RbPb2AuO4 (space group P4mm, tetragonal)
functional: HSE06
net moment: 0.0 μB per atom

Tl2HgSnTe4 (space group I-42m)
functional: r2SCAN
net moment: 0.0 μB per atom

Cs3GeF7 (space group P4/mbm, tetragonal)
functional: r2SCAN
net moment: 0.0 μB per atom

LiNbN2 (space group Fdd2, orthorhombic)
functional: r2SCAN+rVV10
net moment: 0.0 μB per atom

rock-salt LiBr (space group Fm-3m)
functional: r2SCAN+rVV10
net moment: 0.0 μB per atom

Cs2SrCaBi2 (space group Pccm)
functional: PBE
net moment: 0.0 μB per atom

Zr3Cu2Zn4 (space group I41/amd, tetragonal)
functional: r2SCAN
net moment: 0.4 μB per atom

O'3-sodium nickel dioxide (space group C2/m, monoclinic)
functional: r2SCAN+U+rVV10
net moment: 0.0 μB per atom

SrGeN2 (space group P212121, orthorhombic)
functional: r2SCAN
net moment: 0.0 μB per atom

KHg (space group P-1, triclinic)
functional: r2SCAN
net moment: 0.0 μB per atom

Ca2Zn15Ge2 (space group R-3m)
functional: r2SCAN
net moment: 0.0 μB per atom

ZrTaP (space group P4/nmm, tetragonal)
functional: PBE
net moment: 0.0 μB per atom